Simulation summary

r2SCAN+rVV10 run on Zr2VAs2 (space group I4/mmm, #139), (001) slab finished: surface energy σ = 0.74 J/m2
r2SCAN meta-GGA run on PdAgAu (space group Imm2, #44), (013) slab finished: surface energy σ = 1.12 J/m2
r2SCAN+rVV10 run on YPd2Bi (space group Fm-3m, #225), (110) slab finished: surface energy σ = 1.13 J/m2
GGA-PBE run on ZrCd3 (space group Pm-3m, #221), (100) slab finished: surface energy σ = 1.06 J/m2
r2SCAN meta-GGA run on SrPtP (space group P2_1/c, #14), (100) slab finished: surface energy σ = 0.72 J/m2
GGA-PBE run on A15 Nb3Al (space group Pm-3n), (100) surface finished: surface energy σ = 2.10 J/m2
r2SCAN+rVV10 run on demicheleite-(Cl) (bismuth thiochloride) (space group Pnma, #62), (001) slab finished: surface energy σ = 0.34 J/m2
GGA-PBE run on CuAl2-type dimolybdenum boride, (112) slab finished: surface energy σ = 3.09 J/m2
r2SCAN meta-GGA run on ZrIr4PtAl2 (space group P4/mmm, #123), (113) slab finished: surface energy σ = 2.54 J/m2
r2SCAN+rVV10 run on Pt3ThS4 (space group Pm-3n, #223), (310) slab finished: surface energy σ = 1.00 J/m2
GGA-PBE run on LaAl2Ge2 (space group P-3m1, #164), (0001) slab finished: surface energy σ = 0.77 J/m2
r2SCAN meta-GGA run on BaAcAg2 (space group P2_1/m, #11), (001) slab finished: surface energy σ = 0.50 J/m2